Simulation summary

Q: What does r²SCAN+rVV10 give for a shorted capacitor of wurtzite Al0.67Sc0.33N (0001) between Zr-ended ZrB2(0001) electrodes (8 cation planes thick, ordered alloy with zigzag chains of the rarer cation, AlB2-type ZrB2 strained to fit the film, abrupt single-domain model, at the interface that the polarization points toward) (remark: not checked against measurements)?
A: The areal density of contacts between nitrogen in the film and zirconium in the electrode is 3.6 per nm², the minimum N(film)–Zr(electrode) interatomic distance d_min is 2.89 Å, the mean interfacial bond length between film N and electrode Zr is 2.89 Å, the areal density of contacts between aluminum in the film and zirconium in the electrode is 21.7 per nm², the minimum Al(film)–Zr(electrode) interatomic distance d_min is 2.99 Å and the mean interfacial bond length between film Al and electrode Zr is 3.00 Å.

Task: estimate the r²SCAN+rVV10 result for a wurtzite-structured Al0.67Sc0.33N(0001) thin film with zirconium (0001) top and bottom electrodes shorted together (8 cation planes thick, ordered alloy with zigzag chains of the rarer cation, hcp Zr strained to fit the film, single domain, at the interface that the polarization points away from) (remark: not checked against measurements; an interface reacted).
Answer: areal density of contacts between nitrogen in the film and zirconium in the electrode 43.4 per nm², minimum N(film)–Zr(electrode) interatomic distance d_min 2.22 Å, mean interfacial bond length between film N and electrode Zr 2.32 Å, areal density of contacts between aluminum in the film and zirconium in the electrode 21.7 per nm², minimum Al(film)–Zr(electrode) interatomic distance d_min 2.86 Å and mean interfacial bond length between film Al and electrode Zr 2.92 Å

Task: estimate the r²SCAN+rVV10 result for a shorted parallel-plate capacitor made of (0001)-oriented WZ Al0.67Sc0.33N and (111)-oriented, zirconium-terminated ZrN electrodes (8 cation planes thick, ordered alloy with zigzag chains of the rarer cation, rock-salt ZrN strained to fit the film, abrupt single-domain model, at the interface that the polarization points toward) (remark: not checked against measurements).
Answer: areal density of contacts between nitrogen in the film and zirconium in the electrode 10.9 per nm², minimum N(film)–Zr(electrode) interatomic distance d_min 2.79 Å, mean interfacial bond length between film N and electrode Zr 2.83 Å, areal density of contacts between aluminum in the film and zirconium in the electrode 21.7 per nm², minimum Al(film)–Zr(electrode) interatomic distance d_min 2.94 Å and mean interfacial bond length between film Al and electrode Zr 2.95 Å

Task: estimate the r²SCAN+rVV10 result for the short-circuited ZrB2/wz-Al0.75Sc0.25N/ZrB2 heterostructure (Zr-terminated electrodes, all layers (0001)-oriented) (8 cation planes thick, ordered alloy with zigzag chains of the rarer cation, AlB2-type ZrB2 strained to fit the film, abrupt single-domain model, at the interface that the polarization points toward) (remark: not checked against measurements).
Answer: areal density of contacts between nitrogen in the film and zirconium in the electrode 2.8 per nm², minimum N(film)–Zr(electrode) interatomic distance d_min 2.84 Å, mean interfacial bond length between film N and electrode Zr 2.84 Å, areal density of contacts between aluminum in the film and zirconium in the electrode 25.1 per nm², minimum Al(film)–Zr(electrode) interatomic distance d_min 3.03 Å and mean interfacial bond length between film Al and electrode Zr 3.06 Å